Experimentally, unstrained Ta2C (P-3m1) has a density of 15.1 g/cm³ (298 K). Experimentally, unstrained Ta2C (β, hexagonal, P-3m1) has a = 3.103, c = 4.938 Å. With r2SCAN, we obtain for α-Ta2C in P-3m1 (-0.8% biaxial strain in the (11-20) plane) an a-axis lattice constant of 3.096 Å, a c-axis length of 4.902 Å, a ρ of 15.16 g/cm³, a mean distance to the closest neighbouring atom of 2.174 Å, a distance from carbon to the closest atom in its first coordination shell of 2.174 Å and a longest C bond length in the first coordination shell of 2.188 Å.
Calculations on Nb5As2P3 in P-6m2 with HSE06 yield a density of states N(E) averaged over approximately EF ± 0.2 eV of 0.138 states/eV per atom.